DFT results

Ni3Cu2Zn4 [C2/m]; DFT (r2SCAN); formation energy per atom: -0.14 eV per atom
AuP2 [Cmmm]; DFT (r2SCAN); formation energy per atom: -0.08 eV per atom
hexagonal V2Cs3Cl9 [P63/mmc]; r²SCAN+U+rVV10; formation energy per atom: -1.94 eV per atom
monoclinic LuSbI6 [C2]; r²SCAN+rVV10; formation energy per atom: -0.95 eV per atom